Calculated properties

crystal & space group & method & result \\
\hline
VNi15Sb4 & No. 123 & r2SCAN & magnitude of the spin contribution to the vanadium magnetic moment in the presence of SOC 0.14 μB; net spin moment with SOC 1.10 μB per formula unit \\
Rh2Pd3Pt2 & No. 12 & r2SCAN & heat of formation 0.01 eV atom⁻¹ \\